PBEsol ΔSCF on r2SCAN geometries predicts that a scandium substitutional on cerium in ceria (CeO2) (No. 225) (charge -1, atom: O with 1 Sc at 2.33 Å and 3 Ce at 2.33 Å, 2.3 Å from the defect) (remark: such values missed their lab check) has a binding-energy shift of the O 1s photoemission peak from its position in the defect-free material of -0.27 eV.
r2SCAN with a full core hole predicts that an O atom (neighbours Ga at 1.95 Å (which has 6 O), Ga at 2.00 Å (5 O), Ga at 2.02 Å (5 O), In at 2.33 Å (6 O)) in amorphous InGaO_x (In/Ga = 1/1) (quenched structure 5, no defects, broadening of 1 eV, energy axis shifted so the ZnO peak matches experiment) (remark: not checked against measurements; a learned potential made the glass) has a peak absorption cross section at the oxygen K edge (1st peak out of 3) of 1.23 Mb, a cross section at the 2nd of 3 maxima in the O K-edge NEXAFS of 0.74 Mb and an O K-edge absorption cross section at the 3rd of 3 peaks of 0.97 Mb.
transition-state theory on r2SCAN+rVV10 gives the reaction CH3(g) + H* → CH4(g) (abstraction by a radical) at a surface N adatom on N-adatom 2×2 surface of AlN(0001), covered with H (in-plane supercell area 1.00 nm²) (remark: this method missed its lab check on barriers; a higher saddle may lie on the way; the barrier may be largely the molecule's release from another site) a log10 of the rate in s⁻¹ per unoccupied site for gas-phase reactant at 1 Torr crossing the barrier at 1100 °C of 2.3, a log10 of the rate in s⁻¹ per unoccupied site for gas-phase reactant at 1 Torr crossing the barrier at 1350 °C of 2.7 and a log10 of the rate in s⁻¹ per unoccupied site for gas-phase reactant at 1 Torr crossing the barrier at 1600 °C of 3.0.
HSE06 gives Hf on Al's site next to Si on Al's site in theta-Al2O3 (C2/m) (in its lowest form at each charge) (remark: not checked against measurements) an Ω_rel at q = 0 of 13.2 Å^3, a formation energy sensitivity to equibiaxial tensile strain in the (001) plane for the defect with charge 0, ∂E_form/∂ε of -102 meV/% and a strain coefficient of the formation energy for uniaxial stress along [100], tension positive, charge state q = 0 of 45 meV/%.
r2SCAN+rVV10 gives the added Hf atom (originally bonded to 6 F) carrying 2 I (the surface has 2 F fewer) on HfF4(100) with one added HfF4 unit (1.52 nm² slab cell) a QTAIM charge of the Hf atom of 2.62 e, a Q_Bader(ligands, total) of -0.98 e, an outward movement of the Hf atom of 0.27 Å, a d_min(Hf–surface) of 2.05 Å and a number of surface atoms still bonded to the Hf atom of 3.
TASK gives O interstitial near the interfaces of Hf0.5Zr0.5O2 on SiO2 on Si(001) (0.7 Å into the amorphous SiO2 from interface 2, the first interface of SiO2 with Hf0.5Zr0.5O2, bonded to 1 Hf + 2 Zr at charge 0, bonded to 1 Hf + 2 Si at charge -2) (remark: one site in one model; shallow levels aren't counted; its depth differs with its charge) a stable charge state throughout the Si band gap of -2 e.
HSE06 on r2SCAN geometries gives a Ga atom (neighbours O at 1.87, 1.93, 1.96 and 1.96 Å; H at 1.73 Å; nearest metal Ga at 3.03 Å; 1.72 Å from the defect) at interstitial H (charge -1; as H on metal; nearest metals Ga at 1.7 Å, In at 2.3 Å, Ga at 2.9 Å, Ga at 3.2 Å and In at 3.3 Å) in amorphous In-Ga oxide (In:Ga = 3:1) (remark: such values missed their lab check; a learned potential made the glass; usually not the lowest form at this charge) a ⁷¹Ga C_Q of 25.9 MHz and an electric field gradient asymmetry parameter of 0.26.
r2SCAN on r2SCAN+rVV10 geometries predicts that a Sn atom (in C8H26N4Sn; bonded to 4 N, and to Ge of the surface) of reacted Sn(NMe2)4 (turned into C8H26N4Sn (with H2 from the slab, on Ge)) on Si0.5Ge0.5(100) slab with one Si-bound OH and one Ge-bound H per dimer, alternating between the two sides of the row (0.82 nm⁻² coverage) (remark: one random arrangement of the alloy; other products may be lower) has a ground-state partial charge on Sn from Bader analysis of 1.59 e, a QTAIM charge of Sn in the presence of the core hole, including the hole's charge of 1.69 e and an adsorbate's uptake of Bader electrons in response to core ionisation (overstates the charge transfer) of 0.48.
r2SCAN gives an ordered substitutional alloy with C occupying 1/8 of the P sites in InP (No. 216) (F-43m In8P7C cell, zero net charge, (111)[11-2] shear deformation with all other strains free to relax) an energy increase ΔE relative to the unsheared crystal at 1.4% shear strain of 0.3 meV atom⁻¹, an energy increase ΔE relative to the unsheared crystal at 3.5% shear strain of 2.1 meV atom⁻¹, an energy increase ΔE relative to the unsheared crystal at 7% shear strain of 8.1 meV atom⁻¹, an energy increase ΔE relative to the unsheared crystal at 10.5% shear strain of 17.7 meV atom⁻¹, an energy increase ΔE relative to the unsheared crystal at 14% shear strain of 30.7 meV atom⁻¹ and an energy increase ΔE relative to the unsheared crystal at 17.5% shear strain of 46.7 meV atom⁻¹.
PBEsol on r2SCAN+rVV10 geometries gives an orthorhombic (Pca2_1) Hf0.5Zr0.5O2(111) ferroelectric capacitor with Ru(0001) electrodes at zero bias (6 cation planes, ordered alloy film, hcp Ru strained in-plane to the film, monodomain with abrupt interfaces, P from cubic fluorite, top electrode's first atomic layer swapped entirely for W, down-polarized (away from the top interface)) (remark: the same calculation in HSE06 missed its lab check) a Φ_n (P pointing away from the interface) of 1.32 eV, an electron Schottky barrier height with polarization pointing toward the interface of 1.76 eV, a Φ_p (P pointing away from the interface) of 2.68 eV and a hole injection barrier at the electrode to which the polarization points of 2.24 eV.
HISS predicts that the complex formed by a substitutional aluminum dopant and an interstitial carbon atom in diamond cubic Si (M_tot = 0 μ_B at q = +1, M_tot = 1 μ_B at q = 0, metastable state at q = 0) (remark: it has rearranged away from the named sites; the same atoms are lower as another defect; such values missed their lab check) has an emission FWHM at 0 K for electron capture in charge state +1 of 0.10 eV and an emission FWHM at 0 K for hole capture in charge state 0 of 0.09 eV.
rev-vdW-DF2 predicts that Co(iPr-amd)2 adsorbed on Co/Si-terminated CoSi(100) precovered with 2.6 CH3 per nm² (1.56 nm² cell, iPr-amd: N,N'-diisopropylacetamidinate) (remark: a bond is so stretched that an adsorbate may be little more than its pieces) has a net Bader charge of the adsorbate of -1.09 e, a ΔΦ_ads of -0.94 eV and a maximum harmonic vibrational wavenumber of the adsorbate of 3130 1/cm.
HSE06 gives a substitutional chromium dopant in C (No. 227) (charge 0, spin 1, about Td symmetry, nucleus: C with 4 C at 1.54 to 1.56 Å, 2.96 Å from the atom with the most spin, mean of 12 alike) a ¹³C isotropic hyperfine parameter a_iso of -0.83 MHz, a dipolar part of the ¹³C hyperfine interaction, (A∥ − A_iso)/2 of 0.81 MHz, a spin-up minus spin-down electron count in the atom's Voronoi cell of -0.001 electrons and a local p-channel spin population (PAW-sphere projection) of -0.002 electrons.
ωB97X-D3(BJ) predicts that the gas-phase reaction between SiCl(CH3)3 and atomic Cl yielding SiCl(CH2)(CH3)2 and HCl by abstraction has a reaction entropy change ΔS at 298 K and a pressure of 1 bar of 39.5 J/(mol K) and a ΔZPVE from reactants to products of -17.9 kJ/mol.
r2SCAN+rVV10 gives a Si dangling bond (backed by two Si and one O) near the interface of HfO2/SiO2 on Si(001) (model 2) (0.5 Å into the Si from interface 1, the upper (001) face of Si against SiO2, total charge 0, reaction: Si• + HF → Si-F + H) (remark: one path at one site in one model; not checked against measurements) a ΔE(∞), reactants and products each at infinite separation of -0.40 eV.
PBE0-D3(BJ) on a saddle from the learned potential OrbMol-v2 predicts that the gas-phase formation of SiCl(CH2CH3)2(CH3) and Zn(C2H5)(CH3) from SiCl(CH2CH3)(CH3)2 and Zn(C2H5)2 via ligand exchange (remark: not checked against measurements; DFT didn't confirm this saddle) has a saddle-point electronic energy on the singlet PES relative to the reactant asymptote of 158.5 kJ/mol.
RPBE on rescaled r2SCAN geometries gives phosphorus diffusing interstitially in Ti2AlC (No. 194) (remark: not checked against measurements) a diffusion barrier in the (001) plane without zero-point correction of 0.33 eV and an E_m in the (001) plane (incl. r2SCAN ZPE) of 0.31 eV.
RPBE predicts that B diffusion along the coincidence interface of Cu(111) with N-terminated WC-type TaN(0001) (matched at 4:3 surface cells, rotated by 30°, TaN strained by -0.6% and -0.6%) (remark: the same calculation in r2SCAN missed its lab check; an idealized interface) has a relative energy of substitutional B, referenced to the most stable B state there of 0.01 eV and an excess energy of B on an interstitial site over the most favorable B configuration there of 0.00 eV.
HSE06 predicts that the complex formed by a carbon-on-silicon antisite defect and a vanadium substitutional on silicon in 4H-SiC (4H polytype, charge -1, spin 1, on the quasi-cubic site of Si and the quasi-cubic site of Si, about C1 symmetry, nucleus: Si with 4 C at 1.83 to 1.90 Å, 3.11 Å from the atom with the most spin) (remark: the isotropic part lacks core polarization) has a smallest-magnitude principal value of the ²⁹Si hyperfine tensor of -14.4 MHz, a middle principal silicon-29 HFC value by magnitude of -14.6 MHz and a ²⁹Si A-tensor eigenvalue of greatest magnitude of -17.1 MHz.
r2SCAN on HSE06 geometries gives the complex formed by a silicon substitutional on zirconium and an oxygen self-interstitial in baddeleyite (ZrO2) (charge -1, spin 1/2, about C1 symmetry, nucleus: O with 1 Si at 1.63 Å and 1 Zr at 2.26 Å, part of the defect and with the most spin) (remark: this charge is never the stable one; in a test radical the isotropic part was over 25% off the all-electron value) an isotropic hyperfine interaction with the oxygen-17 nucleus of -111 MHz and a ¹⁷O anisotropic HFCC A_aniso (A∥ = A_iso + 2A_aniso) of -77.6 MHz.
r2SCAN predicts that H at an interstitial site in amorphous In-Y oxide (In:Y = 5:1 at. ratio) (remark: a learned potential made the glass; not checked against measurements; the RPA puts such levels lower in energy; some of its traps are shallow in r2SCAN, and may ionise in a larger cell) has a standard deviation of the (+1/-1) charge transition level over sites of 0.19 eV and a σ of ε(+1/-1) over sites, after any downhill hop at each charge of 0.19 eV.
HSE06 on r2SCAN+rVV10 geometries predicts that wurtzite AlN with Mg on 12.5% of the cation sites and Ge on 12.5% of the cation sites (stress-free, one quasi-random Al36Mg6Ge6N48 cell, lowest unconstrained path found for polarization reversal in 48 formula units) has a calculated band gap E_g (at the transition state) of 3.67 eV.
r2SCAN gives the complex formed by a nitrogen substitutional on oxygen and a tin substitutional on hafnium in monoclinic HfO2 (minimum-energy configuration at every charge state) (remark: its two charges lie on unlike sites or axes; not checked against measurements) a transition level ε(−/+) measured from the VBM of 0.91 eV, a pressure coefficient of the energy separation from the VBM up to the (+1/-1) level of 6 meV/GPa and a rate of change with pressure of E_C − E_T for the (+1/-1) level of 0 meV/GPa.
r2SCAN+rVV10 gives a single Co adatom on Cu(111) with a quarter monolayer of O (remark: the added element's arrangement is assumed) a nearest-neighbour distance to O at the saddle point for the most facile hop of 1.78 Å, an elevation above the unadsorbed surface's outermost atom at the activated state of the easiest hop of 0.80 Å, a q_Bader(TS), lowest-barrier hop of 1.10 e and an adatom local spin magnetic moment, magnitude, by Hirshfeld analysis at the saddle of the minimum-barrier hop of 2.46 Bohr magnetons.